Calculated properties

1. ordered Hf0.5Zr0.5O2 (Pc), gallium-gallium pair (Ga_Hf–Ga_Hf), polar orthorhombic phase, Hf and Zr in alternate (001) planes, charge -1, spin 1/2, about C1 symmetry, nucleus: O with 2 Hf at 2.04 to 2.14 Å and 1 Zr at 2.15 Å, 4.92 Å from the atom with the most spin: hybrid DFT (HSE06) (remark: this charge is never the stable one) isotropic ¹⁷O hyperfine coupling a -3.25 MHz, axial ¹⁷O hyperfine coupling b (A∥ = a + 2b) -2.83 MHz, quadrupole coupling eQVzz/h of ¹⁷O 1.44 MHz, field-gradient asymmetry η 0.49, net spin on the atom (in its Voronoi cell) 0.016 electrons, net p spin on the atom (in its PAW sphere) 0.014 electrons
2. interstitial H near the interface of GeO2 on Ge(111), 6.2 Å into the Ge from interface 1, bonded to 2 Ge at charge +1, bonded to 1 Ge at charge -1: HISS (remark: one site in one model; the same calculation in HSE06 missed its lab check) effective correlation energy U (charge 0) -0.34 eV